Computed values

AMSET without the carriers' screening of phonons (r2SCAN's bands fitted to HSE06's, with spin-orbit coupling) run on YInTeSe (R3m), temperature: 300, bands: hse06, carriers: electrons, doping: 19 finished: AMSET electron drift mobility at T = 300 K = 21 cm² V⁻¹ s⁻¹, electron drift mobility along the second-best axis at T = 300 K from AMSET = 30 cm² V⁻¹ s⁻¹, Fröhlich scattering fraction for electrons in the impurity-free crystal at 300 K = 96 %, 1/τ_POP (electrons, pure crystal, 300 K) = 128.5 per ps, AMSET carrier mobility at an n-type doping level of 10¹⁹ cm⁻³ and T = 300 K = 19 cm² V⁻¹ s⁻¹, σ (AMSET, ne = 10¹⁹ cm⁻³, T = 300 K) = 31 S/cm
HSE run on ZrIBr (Pnnm) finished: calculated lowest direct bandgap = 0.99 eV